{"compound": "monoclinic HfO2", "space_group": "P21/c", "system": "Lu–Ta defect pair (Lu_Hf–Ta_Hf), charge -1, spin 1/2, about C1 symmetry, nucleus: Hf with 7 O at 2.01 to 2.27 Å, 3.39 Å from the atom with the most spin", "method": "hybrid DFT (HSE06)", "remark": "hardly checked against measurements for such a metal; the isotropic part lacks core polarization", "smallest-magnitude principal value of the ¹⁷⁷Hf hyperfine tensor [MHz]": 3.74, "hafnium-177 hyperfine interaction tensor eigenvalue with the middle absolute value [MHz]": 4.63, "principal component of A(¹⁷⁷Hf) with the largest absolute value [MHz]": 5.95}